Computed values

## amorphous HfO2 with 6.7 OH per nm², reaction C11H19O2* + H2O → Hthd + OH* at a full inhibitor layer of 2,2,6,6-tetramethyl-3,5-heptanedione (enol) (bound by Hthd + OH* → C11H19O2* + H2O; 1.7 per nm²), 1.19 nm² cell
r2SCAN+rVV10 results
remark: one patch of a glass that a learned potential made
interatomic distance across the newly formed O–Hf bond in the relaxed product: 2.17 Å